1. Nb<sub>2</sub>AsO<sub>6</sub>F (No. 74): hybrid DFT (HSE06) HSE06 conduction-band complexity factor 0.9, minimum eigenvalue of the electron effective mass tensor at the HSE06 level 0.60 m0, HSE06 electron effective mass along the heaviest direction 1.06 m0, smallest HSE06 direct gap between the first and second conduction bands near the band edge 0.38 eV, assured electron complexity factor (HSE06) 0.9, assured DOS mass m<sub>d</sub>* for electrons from HSE06 0.73 m0
2. CuGa<sub>2</sub>AsSe<sub>2</sub> (No. 119): hybrid DFT (HSE06) HSE06 conduction-band complexity factor 0.9, minimum eigenvalue of the electron effective mass tensor at the HSE06 level 0.10 m0, HSE06 electron effective mass along the heaviest direction 0.10 m0, smallest HSE06 direct gap between the first and second conduction bands near the band edge 1.52 eV, assured electron complexity factor (HSE06) 0.9, assured DOS mass m<sub>d</sub>* for electrons from HSE06 0.09 m0
3. TlSe-type TlInS<sub>2</sub> (No. 140): hybrid DFT (HSE06) HSE06 conduction-band complexity factor 1.1, minimum eigenvalue of the electron effective mass tensor at the HSE06 level 0.24 m0, HSE06 electron effective mass along the heaviest direction 0.59 m0, smallest HSE06 direct gap between the first and second conduction bands near the band edge 1.82 eV, assured electron complexity factor (HSE06) 1.1, assured DOS mass m<sub>d</sub>* for electrons from HSE06 0.42 m0
4. Ba<sub>2</sub>La<sub>2</sub>O<sub>5</sub> (No. 62): hybrid DFT (HSE06) HSE06 conduction-band complexity factor 1, minimum eigenvalue of the electron effective mass tensor at the HSE06 level 0.51 m0, HSE06 electron effective mass along the heaviest direction 0.58 m0, smallest HSE06 direct gap between the first and second conduction bands near the band edge 0.24 eV, assured electron complexity factor (HSE06) 1, assured DOS mass m<sub>d</sub>* for electrons from HSE06 0.52 m0
5. ullmannite-type IrSbSe: hybrid DFT (HSE06) HSE06 conduction-band complexity factor 4.1, minimum eigenvalue of the electron effective mass tensor at the HSE06 level 1.57 m0, HSE06 electron effective mass along the heaviest direction 1.57 m0, smallest HSE06 direct gap between the first and second conduction bands near the band edge 0.03 eV, assured electron complexity factor (HSE06) 3.7, assured DOS mass m<sub>d</sub>* for electrons from HSE06 2.56 m0
6. In5Se5Br (Pmn21): hybrid DFT (HSE06) HSE06 conduction-band complexity factor 2.5, minimum eigenvalue of the electron effective mass tensor at the HSE06 level 0.30 m0, HSE06 electron effective mass along the heaviest direction 0.72 m0, smallest HSE06 direct gap between the first and second conduction bands near the band edge 0.00 eV, assured electron complexity factor (HSE06) 2.5, assured DOS mass m<sub>d</sub>* for electrons from HSE06 0.87 m0
7. K<sub>2</sub>Zn<sub>3</sub>SiAs<sub>4</sub> (No. 21): hybrid DFT (HSE06) HSE06 conduction-band complexity factor 1.5, minimum eigenvalue of the electron effective mass tensor at the HSE06 level 0.18 m0, HSE06 electron effective mass along the heaviest direction 1.59 m0, smallest HSE06 direct gap between the first and second conduction bands near the band edge 0.95 eV, assured electron complexity factor (HSE06) 1.46, assured DOS mass m<sub>d</sub>* for electrons from HSE06 0.34 m0
8. Ga<sub>3</sub>PSe<sub>3</sub> (No. 160): hybrid DFT (HSE06) HSE06 conduction-band complexity factor 1.2, minimum eigenvalue of the electron effective mass tensor at the HSE06 level 0.19 m0, HSE06 electron effective mass along the heaviest direction 0.29 m0, smallest HSE06 direct gap between the first and second conduction bands near the band edge 0.04 eV, assured electron complexity factor (HSE06) 1.1, assured DOS mass m<sub>d</sub>* for electrons from HSE06 0.25 m0
9. GaGeO<sub>3</sub> (No. 162): hybrid DFT (HSE06) HSE06 conduction-band complexity factor 1, minimum eigenvalue of the electron effective mass tensor at the HSE06 level 0.25 m0, HSE06 electron effective mass along the heaviest direction 0.34 m0, assured electron complexity factor (HSE06) 1, assured DOS mass m<sub>d</sub>* for electrons from HSE06 0.30 m0, minimum direct CB1–CB2 splitting near the CBM (HSE06, up to 5 eV) 3.16 eV
10. ZnGaPS (No. 160): hybrid DFT (HSE06) HSE06 conduction-band complexity factor 3.2, minimum eigenvalue of the electron effective mass tensor at the HSE06 level 0.27 m0, HSE06 electron effective mass along the heaviest direction 0.44 m0, smallest HSE06 direct gap between the first and second conduction bands near the band edge 0.23 eV, assured electron complexity factor (HSE06) 1.9, assured DOS mass m<sub>d</sub>* for electrons from HSE06 0.46 m0
11. BaAu<sub>2</sub>SnS<sub>4</sub> (No. 20): hybrid DFT (HSE06) HSE06 conduction-band complexity factor 1, minimum eigenvalue of the electron effective mass tensor at the HSE06 level 0.35 m0, HSE06 electron effective mass along the heaviest direction 0.57 m0, smallest HSE06 direct gap between the first and second conduction bands near the band edge 0.65 eV, assured electron complexity factor (HSE06) 1, assured DOS mass m<sub>d</sub>* for electrons from HSE06 0.40 m0
12. MgMoN<sub>2</sub> (No. 194): hybrid DFT (HSE06) HSE06 conduction-band complexity factor 14.3, minimum eigenvalue of the electron effective mass tensor at the HSE06 level 0.37 m0, smallest HSE06 direct gap between the first and second conduction bands near the band edge 0.00 eV, assured electron complexity factor (HSE06) 14.3, assured DOS mass m<sub>d</sub>* for electrons from HSE06 3.24 m0, minimum direct CB1–CB2 splitting near the CBM (HSE06, up to 5 eV) 0.00 eV
13. SrZnAsF (No. 129): hybrid DFT (HSE06) HSE06 conduction-band complexity factor 1.8, minimum eigenvalue of the electron effective mass tensor at the HSE06 level 0.17 m0, HSE06 electron effective mass along the heaviest direction 2.11 m0, smallest HSE06 direct gap between the first and second conduction bands near the band edge 0.55 eV, assured electron complexity factor (HSE06) 1.8, assured DOS mass m<sub>d</sub>* for electrons from HSE06 0.37 m0
14. spinel CdIn2O4 (Fd-3m): hybrid DFT (HSE06) HSE06 conduction-band complexity factor 1, minimum eigenvalue of the electron effective mass tensor at the HSE06 level 0.23 m0, HSE06 electron effective mass along the heaviest direction 0.23 m0, assured electron complexity factor (HSE06) 1, assured DOS mass m<sub>d</sub>* for electrons from HSE06 0.23 m0, minimum direct CB1–CB2 splitting near the CBM (HSE06, up to 5 eV) 4.25 eV
15. Ruddlesden-Popper Ba<sub>2</sub>ZrS<sub>4</sub>: hybrid DFT (HSE06) HSE06 conduction-band complexity factor 5.7, minimum eigenvalue of the electron effective mass tensor at the HSE06 level 0.20 m0, smallest HSE06 direct gap between the first and second conduction bands near the band edge 0.99 eV, assured electron complexity factor (HSE06) 4.5, assured DOS mass m<sub>d</sub>* for electrons from HSE06 0.80 m0, minimum direct CB1–CB2 splitting near the CBM (HSE06, up to 5 eV) 0.99 eV